Simulation summary

A B atom (in B2H6; bonded to 3 H, and to O of the surface) of reacted B2H6 (rearranged) on hexagonal La₂O₃(0001) hydroxylated to 10.0 OH groups/nm² (coverage 0.83 per nm²) was studied in r²SCAN ΔSCF on r²SCAN+rVV10 geometries (remark: not checked against measurements; one of several forms of this termination; the surface is metastable, as it has a lower form; other products may be lower), where its initial-state contribution to the B 1s core-level shift relative to B bonded to 4 H and B in gas-phase B₂H₆ equals -1.21 eV.